DFT results

compound  symmetry  case  functional  result
C5H5ClIAs  P2_1/m  -  rVV10  computed energy band gap 2.3 eV
WTa5Ag2  P-4m2  -  r2SCAN meta-GGA  average DOS within approximately ±0.2 eV of the Fermi level 1.339 states/eV per atom; VRH shear modulus G 51.24 GPa; E_VRH 141.8 GPa; elastic stiffness constant C11 369.9 GPa; elastic stiffness constant C12 118.0 GPa; elastic stiffness constant C13 118.1 GPa
Ruddlesden-Popper Ba2SnO4  -  uniaxially strained by +2% along [110]  GGA-PBEsol  lowest photon energy hν with α ≥ 10 μm⁻¹ 3.943 eV; 589 nm reflectivity 14.39 %; refractive index n (λ = 589 nm) 2.222; k at 589 nm 0.000; refractive index n (λ = 193 nm) 2.254; k at 193 nm 1.071
TiMnFeGa  P-43m  -  MACE-MPA-0 (machine-learned potential)  lowest zone-centre optic mode frequency (negative when imaginary) 125.7 cm^-1